DFT results

Task: estimate the HSE06 result for Pm_Hg in tetragonal magnesium mercury zinc sulfide MgHgZn₂S₄ (#121) (remark: 4f levels left out).
Answer: transition level ε(0/+1) measured from the VBM 2.65 eV and transition level ε(0/+1) measured down from the CBM 0.03 eV